Computed values

compound	case	theory	remark	log10 of the rate constant of the forward reaction in s⁻¹ (250 °C)
clean Mo(110)	reaction C2H5O* → C2H4 + OH* at a full inhibitor layer of ethanol (bound by EtOH → C2H5O* + ½ H2; 5.9 per nm²), 1.54 nm² cell	transition-state theory on optB88-vdW//r2SCAN+rVV10	r2SCAN+rVV10 missed its lab check on layers' densities and losses; the reference surface relaxed to a lower form; with estimated vibrations	4.5
non-crystalline HfO₂ with 6.7 surface OH groups per square nanometer	reaction C8H11O2Si* + H* → C6H6 + C2H6O2Si* at a full inhibitor layer of trimethoxy(phenyl)silane (bound by SiPh(OMe)3 + H* → SiC8H11O2* + CH4O; 2.5 per nm²), 1.19 nm² cell	transition-state theory on ωB97M-V//r2SCAN+rVV10	r2SCAN+rVV10 missed its lab check on layers' densities and losses; one patch of a glass that a learned potential made; other bonds change too; with estimated vibrations	-4.0